Computed values

compound & symmetry & system & method & strain-induced change in total energy [meV atom⁻¹] & mean in-plane stress (negative in compression) [GPa] \\
\hline
In₃GaO₆ & R3 & +2% biaxial strain parallel to (0001) & PET-OMat-S+D3(BJ) (machine-learned potential) & 9.797 & 6.380 \\